DFT results

compound & space group & case & method & remark & surface energy per unit area [J m-2] \\
\hline
Li$_{4}$BaBi$_{2}$(10$\bar{1}$0) & R$\bar{3}$m & 7.0 Å film & DFT-r2SCAN & doubtful: the cells may differ in a second way, such as a distortion that only some of them made, so their differences needn't come from the stated change & 0.7 \\
lithium metatitanate(010) & C2/c & 4.3 Å film & PET-OMat-S+D3(BJ) (machine-learned potential) & - & 2.7 \\
Rh$_{3}$Pd(110) & P4/mmm & 3.8 Å film & DFT-r2SCAN & - & 2.4 \\
Sc$_{2}$Au$_{3}$In(10$\bar{1}$0) & P$\bar{3}$m1 & 4.1 Å film & DFT-r2SCAN & - & 1.2 \\
perovskite calcium ferrate(IV) & Pnma & (100) surface, 7.9 Å film & r2SCAN+rVV10 & - & 1.2 \\
hafnium diantimonide(010) & Pnnm & 3.7 Å film & DFT-HSE06 & doubtful: it includes the strain energy of another functional's geometry & 0.8 \\
MnFe$_{2}$Ni$_{3}$(100) & C2/m & 11.1 Å film & DFT (LDA) & doubtful: it includes the strain energy of another functional's geometry & 3.0 \\
high-temperature barium metasilicate(001) & - & 6.2 Å film & DFT-r2SCAN & - & 0.5 \\
Ti$_{2}$Ge(11$\bar{2}$0) & P6$_{3}$/mmc & 13.4 Å film & HISS+SOC & doubtful: it includes the strain energy of another functional's geometry & 2.0 \\
Mn$_{2}$Co(001) & I4$_{1}$/amd & 5.2 Å film & MACE-MPA-0 (machine-learned potential) & not the ground state & 2.3 \\
MnOF$_{2}$(010) & P2$_{1}$/c & 4.9 Å film & DFT-PBEsol & - & 0.2 \\
LaSb & P4/mmm & (110) surface, 8.8 Å film & DFT (LDA) & doubtful: it includes the strain energy of another functional's geometry & 0.9 \\